Calculated properties

We ran ωB97M-V/SMD//B3LYP-D4 on the fifth transition state in the aqueous cleavage of the Si-N bond of Si(NH2)2F-NHSiH3 (a cluster model of silicon nitride) by F⁻ (3 further explicit waters, etchant at 1 mol/L, associative path; at this point: Si-N breaks) and found that its Wiberg bond index of the Si–N bond to the leaving group is 0.18, its IAO net charge q(Si) of the central atom is 1.85 e and its IAO partial charge of the leaving nitrogen atom is -0.98 e.
We ran ωB97M-V/SMD//B3LYP-D4 on the first intermediate in the aqueous cleavage of the Si-N bond of Si(NH2)F2-N(SiH3)2 (a cluster model of silicon nitride) by F⁻ (3 further explicit waters, etchant at 1 mol/L, associative path; at this point: adduct) and found that its Wiberg bond index of the Si–N bond to the leaving group is 0.70, its IAO net charge q(Si) of the central atom is 1.91 e and its IAO partial charge of the leaving nitrogen atom is -1.33 e.
When the first transition state in the aqueous cleavage of the Si-N bond of Si(NH2)2(OH)-NH2 (a cluster model of silicon nitride) by water (3 further explicit waters, in pure water, associative path; at this point: Si-O forms and 2 H transfers) is calculated with ωB97M-V/SMD//B3LYP-D4, the Wiberg bond index of the Si–N bond to the leaving group is 0.44, the IAO net charge q(Si) of the central atom is 1.75 e, the IAO partial charge of the leaving nitrogen atom is -0.76 e and the forming-bond Si–O Wiberg index is 0.36.
When the first transition state in the aqueous cleavage of the Si-N bond of Si(OH)3-N(SiH3)2 (a cluster model of silicon nitride) by H3PO4 (3 further explicit waters, etchant at 1 mol/L, associative path; at this point: Si-O forms) is calculated with ωB97M-V/SMD//B3LYP-D4, the Wiberg bond index of the Si–N bond to the leaving group is 0.51, the IAO net charge q(Si) of the central atom is 1.86 e, the IAO partial charge of the leaving nitrogen atom is -1.09 e and the forming-bond Si–O Wiberg index is 0.18.